Simulation summary

## Ga1 Pt1 V1 (No. 65)
DFT-r2SCAN results
resistivity times mean free path along worst axis: 22.8 ×10⁻¹⁶ Ω m²
spin polarisation of current: -12 %